Computed values

[HSE06 ΔSCF on r²SCAN+rVV10 geometries] surface-hydroxylated m-HfO2(-111) (2.3 OH_t and 2.3 OH_br per nm²), surface Hf atom (bonded to 6 O, and to S of the adsorbate; 2.0 Å below the adsorbate-free surface's top heavy atom; one of 2 alike) beside the adsorbed product of the step OH* + EtSH → SEt* + H2O, 0.76 nm⁻² coverage (remark: its lab check passed, but had no case like this; its calibration, in a metal, may not carry over; the product may have lower forms; less sure for a transition metal in a compound): Hf 4f7/2 XPS peak position on a binding-energy scale zeroed at the adsorbate-free surface's vacuum level and calibrated with one measured line = 21.29 eV
[HSE06 ΔSCF on r²SCAN+rVV10 geometries] amorphous SiO2 surface at a coverage of 4.1 OH per nm², Hf atom (bonded to 4 Cl, and to 2 O of the surface) of intact adsorbed HfCl4, 0.69 nm⁻² coverage (remark: its lab check passed, but had no case like this; one small patch, and a learned potential made the glass; the surface is metastable, as it has a lower form; its calibration, in a metal, may not carry over; less sure for a transition metal in a compound): Hf 4f7/2 XPS peak position on a binding-energy scale zeroed at the adsorbate-free surface's vacuum level and calibrated with one measured line = 23.00 eV